Task: estimate the DFT (r2SCAN) result for O12Sr4Ta3V (space group P4/mnc).
Answer: formation enthalpy -3.19 eV/atom

Q: What does DFT (r2SCAN) give for Al2B2Mn2Ni (space group Cmmm)?
A: The formation enthalpy is -0.48 eV/atom.

Task: estimate the DFT (r2SCAN) result for IrLuSi3 (space group I4mm).
Answer: formation enthalpy -0.74 eV/atom

Task: estimate the hybrid DFT (HSE06) result for Cu3Hg2Ga3Sn4Te16 (space group P-4).
Answer: formation enthalpy -0.28 eV/atom

Q: What does DFT (r2SCAN) give for CoNbPb (space group F-43m)?
A: The formation enthalpy is 0.04 eV/atom.

Task: estimate the r²SCAN+rVV10 result for Ga2Ir3S2 (space group R-3m).
Answer: formation enthalpy -0.34 eV/atom

Q: What does DFT (r2SCAN) give for AlMgO6ScTi (space group R3)?
A: The formation enthalpy is -3.38 eV/atom.

Q: What does DFT (r2SCAN) give for La2O4 (space group C2/m)?
A: The formation enthalpy is -3.14 eV/atom.